Simulation summary

With DFT-r2SCAN, we obtain for the neutral point defect V(C) (site 3 of 5) in trigonal NbWSi3C5 (P3m1) (40-atom host supercell) a mean outward shift of the defect site's first shell of neighbours of 0.103 Å and a largest shift of a host atom of 0.124 Å.
With DFT-PBEsol, we obtain for a monoclinic Pd8Au2Te(110) slab (C2/m) (11.6 Å thick film) a surface energy of 1.65 J/m².
Calculations on an orthorhombic CoGa2Al6(001) slab (Immm) (6.2 Å thick film) with DFT-r2SCAN yield a work function of 4.47 eV.
Calculations on a tetragonal WRu3Si2(110) slab (P4/mmm) (8.1 Å thick film) with rev-vdW-DF2 yield a work function of 5.08 eV.